{"formula": "orthorhombic Sr3SnTi2O9", "sg": "Cmmm, No. 65", "xc": "LDA+U", "theoretical band gap [eV]": 2.80}
{"formula": "orthorhombic NaAs", "sg": "P212121, No. 19", "case": "under 1 GPa", "xc": "GGA-PBEsol", "remark": "doubtful: the cell may not be fully relaxed", "lattice constant b [Å]": 6.093, "lattice constant c [Å]": 10.32}
{"formula": "Ce2ScLuO6", "sg": "P3m1", "xc": "SevenNet-l3i5 (machine-learned potential)", "formation energy [eV per atom]": -3.35}
{"formula": "monoclinic Si5GeN8", "sg": "Cc, No. 9", "xc": "revPBE+D3(BJ)", "electron effective mass [electron masses]": 0.60}